DFT results

transition-state theory on r2SCAN+rVV10 predicts that the reaction O-Ni(C5H5)* + H2O → O-Ni(OH)* + CpH (co-reactant's ligand exchange; following O-H* + NiCp2 → O-Ni(C5H5)* + CpH; the grafted Ni is bonded to one O of the surface) on hydroxylated (101) surface of α-cristobalite SiO2, 4.9 OH nm⁻², all single silanols (surface supercell of 1.63 nm²) (remark: this method missed its lab check on barriers; a higher saddle may lie on the way; the products lie above the transition state) has a log10 of the surface reaction rate constant in s⁻¹, starting from the adsorbed state, at 300 °C of 3.3 and a log10 of the surface reaction rate constant in s⁻¹, starting from the adsorbed state, at 400 °C of 4.7.
transition-state theory on HSE06-D3(BJ)//r2SCAN+rVV10 with a ωB97M-V cluster correction predicts that the reaction N-H* + SiH3Cl → N-SiH3* + HCl (first ligand exchange) on β-Si3N4(0001) (NH2: 6.0/nm², NH: 6.0/nm²) (simulation cell of area 1.50 nm²) (remark: r2SCAN+rVV10 missed its lab check on barriers; the products lie above the transition state; this method's largest rise lies between other states) has a lg k, k in s⁻¹, for barrier crossing from an intermediate at 100 °C of 5.8, a lg k, k in s⁻¹, for barrier crossing from an intermediate at 200 °C of 7.2, a lg k, k in s⁻¹, for barrier crossing from an intermediate at 300 °C of 8.2 and a lg k, k in s⁻¹, for barrier crossing from an intermediate at 400 °C of 8.8.
transition-state theory on ωB97M-V//r2SCAN+rVV10 predicts that the reaction O-H* + NiCp2 → O-Ni(C5H5)* + CpH (first ligand exchange) on hydroxylated m-HfO2(-111) with 2.3 terminal and 2.3 bridging OH groups per nm² (surface supercell of 1.31 nm²) (remark: r2SCAN+rVV10 missed its lab check on barriers; a higher saddle may lie on the way; a spin crossing wasn't calculated; the saddle may be that of another motion) has a decadic logarithm of the kinetic constant in 1/s for an intermediate crossing the barrier at 100 °C of -5.0, a decadic logarithm of the kinetic constant in 1/s for an intermediate crossing the barrier at 200 °C of -1.1, a decadic logarithm of the kinetic constant in 1/s for an intermediate crossing the barrier at 300 °C of 1.5 and a decadic logarithm of the kinetic constant in 1/s for an intermediate crossing the barrier at 400 °C of 3.3.
transition-state theory on r2SCAN+rVV10 gives the reaction SiH2Cl* → SiH2* + Cl* (decomposition of an adsorbed fragment; the group's Cl moves to a surface Si atom that is three or more bonds from its site, and its Si atom bonds to a surface Si atom that is two bonds from its site) at the two atoms of one dimer (Si-SiH2Cl and Si-Cl) on otherwise clean Si(001) surface in its 2×1 reconstruction under −1.5% in-plane strain (surface supercell of 2.29 nm²) (remark: this method missed its lab check on barriers; a state with two lone dangling bonds may have a lower, spin-polarized form; the reference surface relaxed to a lower form) a decadic logarithm of the kinetic constant for passing over the barrier, k in s⁻¹, at 400 °C of 8.2 and a decadic logarithm of the kinetic constant for passing over the barrier, k in s⁻¹, at 600 °C of 9.0.
transition-state theory on rev-vdW-DF2//r2SCAN+rVV10 gives the reaction Cl* + H* → HCl(g) (recombinative desorption) at the two atoms of one dimer (Si-Cl and Si-H) on otherwise clean Si0.5Ge0.5(001)-(2×1) (surface supercell of 2.46 nm²) (remark: r2SCAN+rVV10 missed its lab check on barriers; a lower path may exist; one random arrangement of the alloy; the saddle may be that of another motion) a decadic logarithm of the kinetic constant for passing over the barrier, k in s⁻¹, at 400 °C of -4.2, a decadic logarithm of the kinetic constant for passing over the barrier, k in s⁻¹, at 600 °C of 0.2, a decadic logarithm of the kinetic constant for passing over the barrier, k in s⁻¹, at 800 °C of 3.0 and a decadic logarithm of the kinetic constant for passing over the barrier, k in s⁻¹, at 1000 °C of 4.9.
transition-state theory on HSE06-D3(BJ)//r2SCAN+rVV10 predicts that the etch step (*Ge)Si(OH)3 + HF(g) + H2O(g) → *GeH + H2O(g) + SiF(OH)3(g) (HF breaking the last Si-Ge back bond, with H2O as the proton's relay) on Ge(111) with a single hydrogen atom chemisorbed on each first-layer germanium atom (in-plane cell area of 1.25 nm²) (remark: r2SCAN+rVV10 missed its lab check on barriers) has a log10 k (k in s⁻¹, reaction from the adsorbed state, 25 °C) of -9.8, a log10 k (k in s⁻¹, reaction from the adsorbed state, 250 °C) of -1.0 and a log10 k (k in s⁻¹, reaction from the adsorbed state, 600 °C) of 3.6.
transition-state theory on RPBE//r2SCAN+rVV10 predicts that the etch step *TaBr + *Br → TaBr2(g) (the Ta is an adatom, and takes Br from the terrace) on Ta(110) with 0.8 Br per nm² on its terrace (1.23 nm² cell) (remark: not checked against measurements; its electronic state is in doubt; the products lie above the transition state) has a decimal logarithm of the rate constant for surmounting the barrier (s⁻¹) at T = 25 °C of 3.3, a decimal logarithm of the rate constant for surmounting the barrier (s⁻¹) at T = 250 °C of 7.3 and a decimal logarithm of the rate constant for surmounting the barrier (s⁻¹) at T = 600 °C of 9.4.
transition-state theory on RPBE//r2SCAN+rVV10 gives the reaction Ga(CH3)3(g) → Ga(CH3)2* + CH3* (dissociative adsorption; Ga(CH3)2 goes to the N atom and CH3 to the Ga atom) at two bonded surface atoms (bare Ga and bare N) on clean GaN(10-10) with one Sc atom substituted at the nearest same-type surface site not bonded to the reaction site (surface supercell of 1.32 nm²) (remark: r2SCAN+rVV10 missed its lab check on barriers) a log10 of the surface reaction rate constant in s⁻¹, starting from the adsorbed state, at 700 °C of 12.1, a log10 of the surface reaction rate constant in s⁻¹, starting from the adsorbed state, at 900 °C of 12.2 and a log10 of the surface reaction rate constant in s⁻¹, starting from the adsorbed state, at 1100 °C of 12.2.
transition-state theory on ωB97M-V//r2SCAN+rVV10 gives the ligand transfer F* + Zn(CH3)2 → CH3* + ZnF(CH3), which hands CH3 to a top Al atom (originally bonded to 2 O and 2 F) on fluorine-passivated α-Al2O3(0001) with 10.2 fluorine atoms per nm² (cell area 1.37 nm²) (remark: r2SCAN+rVV10 missed its lab check on barriers; the products lie above the transition state; the starting site has a lower form) a log10 of the surface reaction rate constant in s⁻¹ at 150 °C, from the adsorbed state of 10.9, a log10 of the surface reaction rate constant in s⁻¹ at 250 °C, from the adsorbed state of 11.1 and a log10 of the surface reaction rate constant in s⁻¹ at 350 °C, from the adsorbed state of 11.2.
transition-state theory on HSE06-D3(BJ)//r2SCAN+rVV10 predicts that the reaction AlCl3 → AlCl2* + Cl* (dissociative adsorption) on bare anatase TiO2(101) (1.16 nm² cell) (remark: r2SCAN+rVV10 missed its lab check on barriers) has a base-10 logarithm of the forward reaction rate constant (s⁻¹) from the adsorbed complex at 100 °C of -0.3, a base-10 logarithm of the forward reaction rate constant (s⁻¹) from the adsorbed complex at 200 °C of 2.4, a base-10 logarithm of the forward reaction rate constant (s⁻¹) from the adsorbed complex at 300 °C of 4.2 and a base-10 logarithm of the forward reaction rate constant (s⁻¹) from the adsorbed complex at 400 °C of 5.4.